Calculated properties

Task: estimate the r²SCAN+rVV10 result for the reaction N-H* + GaMe3 → N-GaMe2* + CH4 (first ligand exchange) on NH2/NH-terminated β-Si3N4(0001) (6.0 NH2 nm⁻², 6.0 NH nm⁻²) (1.50 nm² surface cell).
Answer: net Bader charge of the reacting N atom at the saddle point -1.73 e, net Bader charge of the reacting H atom at the saddle point 0.37 e, net Bader charge of the reacting Ga atom at the saddle point 1.44 e and net Bader charge of the reacting C atom at the saddle point -0.43 e

Task: estimate the RPBE result for an isolated Ag adatom on the clean (010) surface of NiSi (space group Pnma, shortest axis b) (remark: the same calculation in r2SCAN+rVV10 missed its lab check on barriers; the thin slab distorts; the surface is metastable, as it has a lower form).
Answer: hopping barrier along the easiest diffusion direction 0.135 eV and second-lowest directional hopping barrier for surface diffusion 0.597 eV

Q: What does HSE06 ΔSCF give for an In atom (bonded to 6 O at 2.06 to 2.42 Å; 0.1 Å into the amorphous InGaZnO4 from the interface) in a stack of model 2 of the amorphous SiO2/amorphous InGaZnO4 heterostructure (remark: atoms' shifts narrowly missed their lab check; one small model of the interface)?
A: The In 3d BE shift (reference: mean peak position inside the amorphous InGaZnO4 film) is -0.16 eV.

Q: What does HSE06 ΔSCF on r²SCAN+rVV10 geometries give for a C atom (bonded to 3 H and N; one of 2 alike) of intact adsorbed HNMe2 on dried a-SiO2 with strained, exposed Si atoms and 1.4 free OH groups per nm² (surface coverage 0.69 nm⁻²) (remark: not checked against measurements; one small patch, and a learned potential made the glass; the surface is metastable, as it has a lower form)?
A: The core-level C 1s binding-energy shift (relative to C bonded to 3 H and N in gaseous HNMe2) is 1.17 eV.

Q: What does LC-ωPBE-D3(BJ)/SMD//B3LYP-D4 give for the OH⁻-induced splitting of the Si–N bond of the water-solvated silicon nitride cluster Si(OH)3-NH2 (4 additional explicit water molecules, 1 M etchant, associative mechanism) (remark: this method missed its lab check; in ωB97M-V/SMD it lies below a neighboring minimum, so is no barrier from that side)?
A: The G_rel of the 3rd TS (H transfer, T = 25 °C, zero at separated reactants) is -1.3 kJ/mol.

Q: What does DFT (LDA) give for wurtzite Al0.75Sc0.25N with P on 8.33% of the anion sites (stress-free, one quasi-random Al36Sc12P4N44 cell, lowest unconstrained path found for polarization reversal in 48 formula units) (remark: not checked against measurements)?
A: The switching barrier Eb is 69.4 meV per formula unit.

Q: What does r²SCAN+rVV10 give for an NbOI2-type monolayer of NbOCl2 (at +1% biaxial strain, relaxed from a polar start) (remark: not checked against measurements)?
A: The valence band maximum relative to the vacuum above (at X) is -6.254 eV and the conduction band edge at Y with respect to the vacuum level above the slab is -5.100 eV.

Task: estimate the PBE0-D3(BJ) result for the gas-phase reaction Ru(EtCp)Me(CO)2 + H2 → RuHMe(CO)2 + EtCpH.
Answer: magnitude of the imaginary vibrational frequency at the first-order saddle point 1449 cm⁻¹, H···H separation in the TS geometry for the bond undergoing cleavage 1.105 angstrom, r‡(Ru···C), breaking 3.244 angstrom, dTS(C-H), forming bond 1.359 angstrom and dTS(Ru-H), forming bond 1.745 angstrom

Q: What does transition-state theory on rev-vdW-DF2//r²SCAN+rVV10 give for the reaction SiH2CH3* + H* → SiH2* + CH4(g) (elimination from an adsorbed fragment; the group's CH3 leaves with the other site's H) at two neighbouring atoms of a step's edge (Si-SiH2CH3 and Si-H) on otherwise H-covered Si(001)-(2×1) with SB steps (nonrebonded) (4.73 nm² surface cell) (remark: not checked against measurements)?
A: The log10(k/s⁻¹) at 400 °C is -7.7, the log10(k/s⁻¹) at 600 °C is -3.1, the log10(k/s⁻¹) at 800 °C is -0.1 and the log10(k/s⁻¹) at 1000 °C is 1.9.

Task: estimate the optB88-vdW//rev-vdW-DF2 result for SiBr2(CH3)2* dissociation to SiBr(CH3)2* + Br* at the (110) surface of molybdenum (remark: the same calculation in rev-vdW-DF2 missed its lab check; the barrier may be too low, as DFT didn't follow the whole path).
Answer: activation energy (Ea) relative to the adsorbed reactant state 0.19 eV and ETS − E(gas-phase reactant) -0.82 eV

Task: estimate the r²SCAN+rVV10 result for a self-supporting (112)-cut sheet of tetragonal anatase (I41/amd) TiO2 made up of 6 layers of cations (with 2 adsorbed H2O per face in a 29 Å² surface unit cell) (remark: not checked against measurements; sensitive to the arrangement of H).
Answer: absolute difference in E_vac between the top and bottom surfaces 0.01 eV and ionisation energy change ΔIE from the bare film (bulk band-edge reference, two-face average) -1.58 eV

Q: What does r²SCAN+rVV10 give for t-phase Hf0.5Zr0.5O2 (space group P42/nmc) with 12.5 cation% Y and 6.25 cation% W (relaxed lattice parameters and positions (zero stress), one Hf13Zr13Y4W2O64 SQS, no configurational averaging) (remark: not checked against measurements; the tetragonal cell is distorted, and is tetragonal only on average)?
A: The mean high-frequency relative permittivity is 4.87.

Q: What does DD-RSH-CAM give for Li on Ga's site in ZnInGaO4 (R3m)?
A: The spectral width of the emission at T = 300 K (e⁻ capture, initial q = 0) is 0.71 eV.

Task: estimate the r²SCAN+rVV10 result for the reaction TiCl4 → TiCl4* (between the inhibitors) at a full inhibitor layer of butanethiol (bound by BuSH → C4H9S* + ½ H2; 5.7 per nm²), less one molecule per cell, on clean (0001) facet of Ru (1.57 nm² supercell) (remark: not checked against measurements; the inhibitors move aside, over an unknown barrier; the top may be a constrained point on the way into the layer).
Answer: ΔETS (vs. separated reactants) -0.33 eV

Q: What does HSE06 on r²SCAN geometries give for an O atom (bonded to 1 In and 2 Ga; 3.78 Å from the defect) at an O vacancy holding two H (charge +2; as one H on metal and a hydroxyl; the missing O was bonded to 2 In, 1 Ga and 1 Zn; nearest metals Zn at 2.0 Å, Ga at 2.1 Å, In at 2.5 Å, In at 2.9 Å and Ga at 3.2 Å) in amorphous oxide with a metal composition of In:Ga:Zn = 1:2:1 (remark: such values missed their lab check; a learned potential made the glass)?
A: The electric quadrupole coupling constant C_Q of the O-17 nucleus is 5.77 MHz.

Q: What does rev-vdW-DF2//r²SCAN+rVV10 give for the etch step *AlF3 + HF(g) → *AlF3-F + H (on 1 O) (HF splitting its H-F bond) on fluorinated α-Al2O3(1-102), with 8.2 terminal F and 8.2 bridging F per nm² (1.22 nm² cell) (remark: not checked against measurements; the surface is metastable, as it has a lower form)?
A: The energy of adsorption before reaction (negative = favourable) is -1.32 eV.